Simulation summary

Calculations on the reaction MoCl5 → MoCl4* + Cl* at a full inhibitor layer of (dimethylamino)trimethylsilane (bound by SiMe3(NMe2) → SiC5H14N* + ½ H2; 2.0 per nm²) on bare tungsten(110) (surface cell area 1.48 nm²) with optB88-vdW//r²SCAN+rVV10 (remark: not checked against measurements; the inhibitors move aside, over an unknown barrier) yield an energy change of reaction from isolated reactants to adsorbed products of -5.15 eV.
With rev-vdW-DF2 on r²SCAN+rVV10 geometries, we obtain for the reaction Si-H + H2S → Si-SH + H2 of one molecule with one Si-H bond in amorphous SiN:H network in which H makes up 20% of the atoms (Si44N62H26 cell) (for a single site chosen for its low-energy product, bond length 1.48 Å, the Si under attack bound to 1 H and 3 N and the departing H to 1 Si) (remark: the same calculation in r2SCAN+rVV10 missed its lab check on reaction energies; the glass is a bond-switching model) a ΔEr (free gas + empty glass → reacted glass + free gaseous byproduct, < 0 if favorable) of -0.95 eV.
Calculations on the reaction C5H13O2Si* + H* → C3H8 + C2H6O2Si* at a full inhibitor layer of trimethoxy(propyl)silane (bound by Si(nPr)(OMe)3 + H* → SiC5H13O2* + CH4O; 2.3 per nm²) on hydroxylated m-ZrO2(-111) surface (4.5 bridging OH/nm²) (surface cell area 1.33 nm²) with HSE06-D3(BJ)//r²SCAN+rVV10 (remark: r2SCAN+rVV10 missed its lab check on layers' densities and losses; other bonds change too) yield a ΔE_rxn to the separated products of 0.68 eV.
Calculations on the reaction [C8H17S]* + Mo(CO)6 → [C8H17S]Mo(CO)5* + CO at a full inhibitor layer of 1-octanethiol (bound by OctSH + OH* → C8H17S* + H2O; 4.5 per nm²) on a-Al2O3 with a surface OH coverage of 7.2 per nm² (surface cell area 1.11 nm²) with HSE06-D3(BJ)//r²SCAN+rVV10 (remark: not checked against measurements; one patch of a glass that a learned potential made; the separated products may be too high; the slab has a lower form) yield a reaction energy from the separated reactants to the separated products of 1.68 eV.
Calculations on CF(ads) → C(ads) + F(ads) on Rh(111) with r²SCAN+rVV10//rev-vdW-DF2 (remark: not checked against measurements; the slab's lower magnetic state isn't used) yield a ΔEr (each adsorbed species calculated separately) of 0.21 eV.
Calculations on the reaction HI* + O* → OH* + I* on Cu(111) with RPBE//rev-vdW-DF2 (remark: not checked against measurements) yield a ΔEr (each adsorbed species calculated separately) of -2.01 eV.
With r²SCAN+rVV10//rev-vdW-DF2, we obtain for the dissociation of SiH2N(C(CH3)(NCH3))(CH3)* into SiHN(C(CH3)(NCH3))(CH3)* and H* on Ru/Si-terminated RuSi(110) (CsCl structure) (remark: not checked against measurements) a ΔEr (each adsorbed species calculated separately) of 0.21 eV.
Calculations on the reaction Ru(C6H6)(chd)* + O* → Ru(cyclo[CH2CHCHCHCHCH])(C6H6)* + OH* on Ru(0001) (chd: 1,3-cyclohexadiene) with rev-vdW-DF2 (remark: this method puts whole depositions too far uphill) yield a ΔEr (each adsorbed species calculated separately) of -1.81 eV.
With r²SCAN+rVV10, we obtain for the reaction O-H* + Ru(EtCp)2 → O-Ru(EtCp)* + EtCpH (Ru(EtCp)2 = bis(ethylcyclopentadienyl)ruthenium) at a full inhibitor layer of (dimethylamino)trimethylsilane (bound by SiMe3(NMe2) + H* → SiC3H9* + C2H7N; 2.5 per nm²) on hydroxylated α-cristobalite SiO2(101) (4.9 single silanols/nm²) (surface cell area 1.63 nm²) (remark: not checked against measurements) an energy change of reaction from isolated reactants to adsorbed products of 2.36 eV and a reaction energy from the separated reactants to the separated products of 2.39 eV.
With optB88-vdW//rev-vdW-DF2, we obtain for the reaction Ti(C2H4)(CH3)Cl2* → Ti(CH3)Cl2* + C2H4* on Al-terminated γ-TiAl(110) (remark: this method puts whole depositions too far uphill) a ΔEr (each adsorbed species calculated separately) of 0.59 eV.
Calculations on CH3N(C)CCHN(CH2)CH2* → CH2N(CH2)CHC* + CH3NC* on Ni-terminated δ-Ni2Si(100) (lattice parameters b < a < c) with rev-vdW-DF2 (remark: not checked against measurements) yield a ΔEr (each adsorbed species calculated separately) of -0.17 eV.
With rev-vdW-DF2//r²SCAN+rVV10, we obtain for the reaction [C2H5O]* + Hf(NMe2)4 → NMe2* + [C2H5O]Hf(NMe2)3 (Hf(NMe2)4 = tetrakis(dimethylamido)hafnium) at a full inhibitor layer of ethanol (bound by EtOH + OH* → C2H5O* + H2O; 4.7 per nm²), less one molecule per cell, on a-Ta2O5 with a surface OH coverage of 4.7 per nm² (surface cell area 1.27 nm²) (remark: not checked against measurements; one patch of a glass that a learned potential made; the slab has a lower form) a reaction energy from the separated reactants to the separated products of -0.15 eV.
With optB88-vdW//r²SCAN+rVV10, we obtain for the reaction MoO2Cl2 → MoO2Cl* + Cl* at a full inhibitor layer of acetic acid (bound by AcOH + OH* → C2H3O2* + H2O; 5.7 per nm²) on wurtzite CoO(0001) with 5.7 bridging OH per nm² (a model of cobalt's native oxide) (1.40 nm² cell) (remark: not checked against measurements; other bonds change too; this method nearly closes the oxide's gap) an energy change of reaction from isolated reactants to adsorbed products of 0.43 eV.
With optB88-vdW//rev-vdW-DF2, we obtain for the reaction cod* + O* → cyclo[CCH2CH2CHCHCH2CH2CH]* + OH* on Ir(211) (cod: 1,5-cyclooctadiene) (remark: not checked against measurements) a ΔEr (each adsorbed species calculated separately) of 0.00 eV.
Calculations on the reaction SiCl3CH2CHCH2* → CH2CHCH2* + SiCl3* on Si-terminated CoSi2(111) with rev-vdW-DF2 (remark: not checked against measurements) yield a ΔEr (each adsorbed species calculated separately) of -0.81 eV.
Calculations on the surface reaction SiCl4* → SiCl3* + Cl* on the Si-terminated PtSi(011) surface (axes b < a < c) with r²SCAN+rVV10//rev-vdW-DF2 (remark: not checked against measurements) yield a ΔEr (each adsorbed species calculated separately) of -1.73 eV.